Crystal; Symmetry; Functional; Remark; Energy of mixing from Cd3ZnSe4 and Cd3ZnTe4 in the P-43m structure [meV/atom]
Cd3ZnTeSe3; R3m; MS2; doubtful: it includes the strain energy of another functional's geometry; 11.69